r²SCAN gives tetragonal Heusler GaMnPt₂ a calculated density of 14.60 g/cm³, a decomposition energy (negative if stable) of 31 meV/atom, a cohesive energy of 5.06 eV/atom and a DOS(EF) of 0.28 per eV per atom. r²SCAN gives MoAc₂H₆ [Fm3̄m] a calculated density of 7.61 g/cm³, a decomposition energy (negative if stable) of 89 meV/atom and a cohesive energy of 3.48 eV/atom. GGA-PBE gives Eu₃NaO₂F₃ [R3m] a calculated density of 6.37 g/cm³, a decomposition energy (negative if stable) of 100 meV/atom and a cohesive energy of 4.84 eV/atom. r2SCAN+rVV10 predicts that VTiSe₂I₂ [Imm2] has a calculated density of 5.35 g/cm³, a decomposition energy (negative if stable) of 15 meV/atom and a cohesive energy of 4.09 eV/atom.